{"formula": "protonolysis reaction CoCl₂(g) + HCOOH(g) → Co(HCOO)Cl(g) + HCl(g)", "xc": "ωB97X-D3(BJ)", "d(Co–O) of the new bond in the first product [Å]": 2.03, "MBO of the newly formed Co–O bond in product 1": 1.00, "Hirshfeld stockholder charge on the first product's cobalt atom [e]": 0.55, "new H–Cl bond length in the second product [Å]": 1.28, "Mayer's bond order for the new hydrogen-chlorine bond in the second-listed product": 0.99}